DFT results

Crystal	System	Theory	Remark	Fermi energy relative to the Si VBM at which charge states +1 and 0 are equally stable [eV]
Si-centred dangling bond with O₂Si back-bonds near the interface of SiO2 grown on Si(111)	d_int = 1.4 Å (in a-SiO2, from interface #1)	DFT-HSE06	one site in one model; this method missed its lab check	0.64